Computed values

layered hexagonal AlN alloyed with Ca and Ta (25% and 12.5% of the cation sublattice, respectively), flat layers imposed, fully relaxed, single Al30Ca12Ta6N48 SQS by r2SCAN+rVV10 → mean Bader charge of Al 2.49 e, mean Bader charge of Ta 2.52 e, mean Bader charge of Ca 1.40 e, mean Bader charge of N -2.22 e
wurtzite Al0.75Sc0.25N with 2.08% Y on the cation sublattice, fully relaxed, single Al35Sc12YN48 SQS by r2SCAN+rVV10 → mean Bader charge of Al 2.49 e, mean Bader charge of Sc 1.88 e, mean Bader charge of Y 1.95 e, mean Bader charge of N -2.33 e
layered hexagonal AlN alloyed with B and Y (12.5% and 12.5% of the cation sublattice, respectively), flat layers imposed, fully relaxed, single Al36B6Y6N48 SQS by r2SCAN+rVV10 → mean Bader charge of Al 2.51 e, mean Bader charge of Y 1.98 e, mean Bader charge of B 2.22 e, mean Bader charge of N -2.41 e
polar o-ZrO2 with 6.25% of the cations replaced by Al and 1.56% of the O sites left vacant as compensation, (001) film, -1% epitaxial strain, one Zr30Al2O63 SQS supercell by r2SCAN+rVV10 → mean Bader charge of Al 2.59 e, mean Bader charge of Zr 2.69 e, mean Bader charge of O -1.36 e